Crystal & Symmetry & Case & Method & Remark & Result \\
\hline
Mg2Pt3Al & Cmmm & - & HSE06 hybrid DFT & - & computed energy gap 0.00 eV \\
Na$_{2}$MnSnSe$_{4}$ & #82 & neutral missing Na atom (site 2 of 2), supercell size: 32 atoms & DFT-LDA & doubtful & cell spin magnetic moment 0.158 μB; largest single-site spin moment (m$_{max}$) 4.170 μB \\
TaRu$_{3}$ (0001) surface & #166 & thickness t = 15.4 Å & DFT (PBEsol) & - & E$_{vac}$ − E$_{F}$ 4.71 eV \\
Sc$_{3}$Rh$_{2}$In$_{3}$ (10-10) surface & #189 & thickness t = 19.2 Å & r2SCAN meta-GGA & - & surface energy γ 1.55 J/m2 \\
Pt7Zn2 & P-31m & - & HSE06 hybrid DFT & - & enthalpy of formation -0.37 eV/atom \\
Ti$_{3}$Sn & #59 & - & BEEF-vdW & - & D(E) averaged from about 0.4 eV below to about 0.4 eV above E$_{F}$ 1.185 states/eV per atom \\
SnGe$_{2}$Se$_{2}$Te (110) surface & #36 & thickness t = 17.1 Å & DFT (PBEsol) & - & EA 3.76 eV \\
Y$_{2}$PdAg & #123 & - & r2SCAN meta-GGA & - & unit-cell parameter a 3.547 angstrom; cell parameter along the c axis 7.191 angstrom; crystal density 7.198 g/cm^3; average nearest-neighbor distance 3.059 angstrom; shortest interatomic distance 3.032 angstrom \\
HfTaAl$_{4}$ & #216 & neutral missing Al atom, 24-atom supercell, elemental reference states & DFT (PBEsol) & - & defect formation energy 0.48 eV \\
Au$_{2}$AgZn (11-20) surface & #166 & thickness t = 13.1 Å & vdW-DF-cx & doubtful: it includes the strain energy of another functional's geometry & surface energy γ 1.54 J/m2 \\
MgAlGaO4 & Cm & - & HSE06 hybrid DFT & - & computed energy gap 5.11 eV \\
ThSi2-type yttrium disilicide & - & Ag at the Si position, 5% Ag-doped & HSEsol & - & D(E) averaged from about 0.4 eV below to about 0.4 eV above E$_{F}$ 0.334 states/eV per atom \\
Ni3Ge2 & Pmma & - & DFT (PBEsol) & - & lowest Γ-point phonon frequency excluding acoustic modes (imaginary reported as negative) 61.83 1/cm \\
CoNi$_{2}$Al$_{4}$ (100) surface & #12 & thickness t = 13.1 Å & r2SCAN meta-GGA & - & D(E) averaged from about 0.2 eV below to about 0.2 eV above E$_{F}$ 0.351 states/eV per atom \\
SiO$_{2}$ (silica) & #19 & Fe at the Si position (site 2 of 2), 1 out of 8 & DFT (PBEsol) & - & cell spin magnetic moment 4 μB; largest single-site spin moment (m$_{max}$) 2.869 μB \\
Ta$_{3}$V$_{8}$Au & #156 & neutral missing vanadium atom (site 3 of 4), 36-atom supercell, elemental reference states & OFR2 & doubtful: it includes the strain energy of another functional's geometry & defect formation energy 2.51 eV \\